Calculated properties

| compound | symmetry | case | method | remark | work function [eV] |
|---|---|---|---|---|---|
| Al2Cu | - | (101) film, about 8 Å thick | DFT (PBEsol) | - | 4.51 |
| FeCoO2(110) surface | P4/mmm, tetragonal | film thickness 8.5 Å | revPBE | not the ground state | 3.80 |
| perovskite calcium ruthenium trioxide(100) surface | - | film thickness 8.3 Å | DFT (PBE) | - | 4.36 |
| TaSiC2 | R3m | (11-20) surface, 8.0 Å film | DFT (PBEsol) | - | 4.19 |
| Heusler VMn2Al | Fm-3m | (110) surface, 4.1 Å film | r²SCAN+rVV10 | doubtful | 4.59 |
| titanium diarsenide(010) surface | Pnnm, orthorhombic | film thickness 9.8 Å | r2SCAN meta-GGA | - | 4.79 |
| TiHfCN(11-20) surface | R3m, rhombohedral | film thickness 7.8 Å | DFT (PBEsol) | - | 3.38 |
| CoCu2(110) surface | C2/m, monoclinic | film thickness 7.1 Å | r2SCAN meta-GGA | - | 4.18 |